At the r2SCAN+rVV10 level, the reaction HfCl4 → HfCl3* + Cl* at a full inhibitor layer of aniline (bound by aniline → C6H6N* + ½ H2; 4.3 per nm²) on clean NiAl(110) surface (surface cell area 0.92 nm²) (remark: the inhibitors move aside, over an unknown barrier) shows a Bader charge of the reacting Ni atom at the transition state of -1.41 e, a Bader charge of the reacting Hf atom at the transition state of 2.32 e and a Bader charge of the reacting Cl atom at the transition state of -0.79 e.

At the ωB97M-V//r2SCAN+rVV10 with a CCSD(T) cluster correction level, the reaction O-InMe2* + NH3 → O-InMe(NH2)* + CH4 (co-reactant's ligand exchange; following O-H* + InMe3 → O-InMe2* + CH4; the grafted In is bonded to one O and one OH of the surface) on α-cristobalite SiO<sub>2</sub>(101) with single silanols (one OH per surface Si) at 4.9 per nm² (1.63 nm² supercell) (remark: r2SCAN+rVV10 missed its lab check on barriers) shows an activation barrier (from the adsorbed state) of 1.33 eV, a transition-state energy (relative to the separated reactants) of 0.48 eV and a reverse barrier (from the adsorbed products) of 1.24 eV.

At the r2SCAN on HSE06 geometries level, substitutional Ga on the Hf site in ordered Hf<sub>0.5</sub>Zr<sub>0.5</sub>O<sub>2</sub> in Pc (ferroelectric orthorhombic phase with alternating (001) planes of Hf and Zr, q = -2, S = 1/2, near-C1 symmetry) (remark: this charge is never the stable one) shows a net spin on all the Ga atoms of 0.48 electrons, a net spin on all the Hf atoms of 0.04 electrons, a net spin on all the O atoms of 0.38 electrons and a net spin on all the Zr atoms of 0.10 electrons.

According to LAK on r2SCAN geometries, a Ga atom (bonded to 4 O; 3.16 Å from the defect) at an O vacancy holding one H (charge +1; as H on metal; the missing O was bonded to 2 Ga and 1 Zn; nearest metals Zn at 1.9 Å, Ga at 1.9 Å, Ga at 1.9 Å, Ga at 3.2 Å and Ga at 3.4 Å) in amorphous 1:1:4 indium-gallium-zinc oxide (remark: such values missed their lab check; a learned potential made the glass) has a quadrupole coupling C_Q of ⁷¹Ga of -8.1 MHz.

At the r2SCAN with HSE06 band edges level, substitutional F on the As site in zinc-blende AlAs in F-43m (remark: a further charge may be stable) shows a highest stable charge of 2 e and a lowest stable charge of 0.00 e.

According to r2SCAN+rVV10, a surface Ru atom (bonded to O and 9 Ru, and to 2 C and W of the adsorbate; 0.9 Å below the adsorbate-free surface's top heavy atom) beside reacted W(CO)6 (split into C5O5W (on Ru) and CO (on Ru)) on O(2×2)/Ru(0001) surface with hcp-site O at 1/4 ML coverage (θ = 0.99 nm⁻²) (remark: other products may be lower) has a bond length Ru-O of 2.04 Å, a shortest bond length Ru-Ru of 2.64 Å, a longest bond length Ru-Ru of 2.83 Å, a bond length Ru-C (to the adsorbate) of 2.30 Å and a bond length Ru-W (to the adsorbate) of 2.84 Å.

At the scalar-relativistic r2SCAN level, an isolated pair of neutral Ne and As atoms (lowest electronic state found, spin-unrestricted) shows an expectation value of S² (0.15 Å apart) of 0.75, an expectation value of S² (0.2 Å apart) of 0.75, an expectation value of S² (0.25 Å apart) of 0.76, an expectation value of S² (0.3 Å apart) of 0.75, an expectation value of S² (0.35 Å apart) of 0.75 and an expectation value of S² (0.4 Å apart) of 0.75.

According to ωB97M-V//ωB97X-D3(BJ), gaseous Zn (name: zinc atom) (remark: not checked against measurements) has an adiabatic ionization energy of 9.43 eV.

According to r2SCAN on r2SCAN+rVV10 geometries, a Cl atom (bonded to Al) of intact adsorbed AlCl3 on clean NiSi(010) surface (indexed in Pnma with b as the shortest axis) (θ = 0.89 nm⁻²) (remark: the thin slab distorts; the surface is metastable, as it has a lower form; a charge-transfer final state, so the main line may lie higher) has a Bader charge of Cl (with the core hole, counting its charge) of -0.03 e and an adsorbate's gain of Bader electrons with the core hole (which overstates the charge transfer) of 0.53.

At the a mean-field microkinetic model on optB88-vdW//rev-vdW-DF2 (worse than guessing on published processes) level, thermal ALD of Ir on Ir(111) from Ir(acac)3, then O3 (doses: 10 Pa for 2 s then 100 Pa for 10 s, with 5 s purges, acac: acetylacetonate) (remark: this model missed its lab check; the model has no sink for the precursor's carbon, so any that stays limits growth; saturation is unsure, as dense layers rebuild the surface) shows a lowest temperature of the ALD window (scanned from 50 to 400 °C) of 200 °C.

According to r²SCAN, one additional Cl atom incorporated in an amorphous Ta<sub>36</sub>Si<sub>14</sub>N<sub>50</sub> matrix (mean across simulation boxes, uncorrected for zero-point motion) (remark: not checked against measurements; a most stable site has a host atom moved to another place, and a lower one may have been missed; the glass itself settled at a site, which makes this unsure; a learned potential made the glass) has a solution energy at the most stable site (per atom, from Cl2 gas) of -0.93 eV.

According to HSE, (Ca, Zr)-codoped w-GaN with Ca on 4.17% and Zr on 4.17% of cation sites (fully relaxed, single Ga<sub>44</sub>Ca<sub>2</sub>Zr<sub>2</sub>N<sub>48</sub> SQS) (remark: this method missed its lab check) has a theoretical band gap (counting any defect levels) of 3.1 eV.

At the r2SCAN+rVV10 level, a substrate-free ZrO<sub>2</sub> film with a thickness of 8 cation layers, cut parallel to the (111) plane of the polar Pca21 crystal (polar c axis, 4 O replaced with F (2 F per O) on each face of a 46 Å² surface cell) (remark: not checked against measurements) shows a change from the bulk in the spacing between cation layers 7 and 8 (counted from the polarization's positive face) of 9.6 %.

At the r²SCAN level, lattice diffusion of Si in fcc Al (remark: this method missed its lab check) shows a migration barrier of the pair of substitutional Si and a vacancy on Al sites of 0.69 eV.

At the ωB97M-V/C-PCM//B3LYP-D4 with no outer waters level, the aqueous equilibrium [SiF4(H2O)2] + F⁻ ⇌ [SiF5(H2O)]⁻ + H2O (remark: the same calculation in ωB97M-V/SMD missed its lab check) shows a log10 of the binding constant at 25 °C of 22.6.

According to r2SCAN-D4 on a saddle from the learned potential OrbMol-v2, the gas-phase silylation NbBr5 + Si2H6 → Nb(SiH3)Br4 + SiH3Br (remark: not checked against measurements; DFT didn't confirm this saddle) has a transition-state electronic energy relative to the separated reactants (singlet path) of 107.4 kJ/mol.

According to transition-state theory on optB88-vdW//r2SCAN+rVV10, the reaction [C2H5O]* + HfCp(NMe2)3 → NMe2* + [C2H5O]Hf(C5H5)(NMe2)2 (HfCp(NMe2)3 = (cyclopentadienyl)tris(dimethylamido)hafnium) at a full inhibitor layer of ethanol (bound by EtOH → C2H5O* + ½ H2; 4.7 per nm²), less one molecule per cell, on bare Cu(111) (1.48 nm² cell, gas at 10 Pa) (remark: not checked against measurements; from a constrained structure, not a true saddle; with estimated vibrations) has a log10 of the net rate per site in s⁻¹, ignoring competing reactions (150 °C) of 2.1, a log10 of the net rate per site in s⁻¹, ignoring competing reactions (250 °C) of 1.2 and a log10 of the net rate per site in s⁻¹, ignoring competing reactions (350 °C) of 0.6.

According to HSE, interstitial N in zinc-blende ZnSe (remark: a lower state may be missing; this method missed its lab check on levels) has a zero phonon line (electron capture at charge +1) of 1.77 eV, a relaxation energy (electron capture at charge +1) of 0.57 eV, a mean phonon energy (electron capture at charge +1) of 55 meV, a classical barrier to nonradiative capture (electron capture at charge +1) of 0.63 eV, an emission peak if radiative (electron capture at charge +1) of 1.20 eV and an emission width at 300 K (electron capture at charge +1) of 0.47 eV.

According to PBEsol on r2SCAN geometries, Ga_W at the (112) CTB in W in Im-3m (remark: not checked against measurements) has a segregation energy (on the site nearest the fault plane, negative if bound) of 0.055 eV and a segregation energy (on the lowest site near the fault, negative if bound) of -0.294 eV.

At the ωB97X-D3(BJ) level, gaseous TiClBr3⁺ (doublet, cation of: tribromochlorotitanium) shows a Ti-Cl distance of 2.105 Å, a shortest Ti-Br distance (center to ligand) of 2.244 Å, a longest Ti-Br distance (center to ligand) of 2.375 Å, a smallest Br-Ti-Br angle of 76 degrees, a largest Br-Ti-Br angle of 115 degrees and a smallest Br-Ti-Cl angle of 115 degrees.

According to HSE06 (partly with r2SCAN force constants) + T-matrix and Boltzmann transport, substitutional In on the B site in c-BN (charge q = 0, n<sub>def</sub> = 1×10²⁰ cm⁻³) (remark: the same calculation in r2SCAN missed its lab check; from a small supercell, whose images affect the defect strongly) has a lattice thermal conductivity at 300 K (with only the defect's mass change) of 349 W/(m K) and a lattice thermal conductivity at 300 K (with only the defect's force-constant change) of 462 W/(m K).

According to LAK ΔSCF on r2SCAN geometries, an In atom (with a share of the trapped electrons; neighbours O at 2.16, 2.18, 2.18 and 2.59 Å; nearest metal Zn at 3.03 Å; 2.01 Å from the defect) at an O vacancy (charge 0; the missing O was bonded to 2 In and 1 Zn; nearest metals In at 2.0 Å, Zn at 2.1 Å, In at 2.6 Å, In at 2.7 Å and Ga at 3.4 Å) in amorphous 3:1:1 indium-gallium-zinc oxide (remark: not checked against measurements; a learned potential made the glass; it may ionize in a larger cell) has a core-level In 3d binding-energy shift (relative to its element's mean in the defect-free film) of -0.70 eV.

At the B2GP-PLYP-D3(BJ)//ωB97X-D3(BJ) level, the gas-phase dissociative electron attachment e⁻ + MeN=CH2 → CH2NCH2⁻ + H (parent molecule: N-methylmethanimine) (remark: not checked against measurements) shows a thermochemical threshold energy at 0 K of 3.09 eV.

At the r2SCAN+rVV10//PBE0-D3(BJ) level, the gas-phase reaction cyclo[CH(SiH3)CHCHCHCH] → Cp + SiH3 shows a reaction enthalpy at 298 K of 273.5 kJ/mol.